{"formula": "(0 1 0)-oriented orthorhombic TiMoAl₂ surface", "sg": "Imm2, no. 44", "case": "6.3 Å film", "xc": "r2SCAN+D3(BJ)-ATM", "E_vac − EF [eV]": 4.38}
{"formula": "(1 0 1)-oriented tetragonal ScTa₂Ga₄ surface", "sg": "I4/mmm, no. 139", "case": "8.4 Å film", "xc": "r2SCAN-L", "E_vac − EF [eV]": 4.54}
{"formula": "MgTiZn2", "sg": "Fm-3m", "case": "(110) surface, 4.5 Å film", "xc": "r2SCAN+D3(BJ)", "E_vac − EF [eV]": 3.86}
{"formula": "(1 1 0)-oriented cubic ordered Ba₀.₅Sr₀.₂₅Ca₀.₂₅ surface", "sg": "F-43m, no. 216", "case": "13.3 Å film", "xc": "r2SCAN+SOC", "E_vac − EF [eV]": 2.54}
{"formula": "(1 0 0)-oriented tetragonal BaIr₂GaSn surface", "sg": "P4/nmm, no. 129", "case": "4.4 Å film", "xc": "HSE06", "remark": "doubtful", "E_vac − EF [eV]": 2.81}
{"formula": "(11-20)-oriented trigonal NbW₂AlN₄ surface", "sg": "P3m1, no. 156", "case": "7.5 Å film", "xc": "v2-sregTM", "E_vac − EF [eV]": 3.74}
{"formula": "ZrNiGa", "sg": "P-62m", "case": "(10-10) surface, 17.7 Å film", "xc": "r2SCAN", "E_vac − EF [eV]": 3.81}
{"formula": "(1 1 0)-oriented orthorhombic Ti₃CN₂ surface", "sg": "Cmcm, no. 63", "case": "8.0 Å film", "xc": "HISS", "E_vac − EF [eV]": 3.55}
{"formula": "(1 0 1)-oriented tetragonal pentavanadium trisilicide surface", "sg": "I4/mcm, no. 140", "case": "8.4 Å film", "xc": "HSE06", "E_vac − EF [eV]": 4.30}
{"formula": "(1 0 0)-oriented tetragonal RhCo₂ surface", "sg": "P4/nmm, no. 129", "case": "5.2 Å film", "xc": "optPBE-vdW", "E_vac − EF [eV]": 4.76}
{"formula": "Pt₃Ni", "case": "(100) film, about 8 Å thick", "xc": "r2SCAN", "remark": "doubtful", "E_vac − EF [eV]": 5.45}
{"formula": "(1 1 0)-oriented tetragonal MgW₄Ir₅ surface", "sg": "P4/mmm, no. 123", "case": "7.9 Å film", "xc": "rev-vdW-DF2", "E_vac − EF [eV]": 5.05}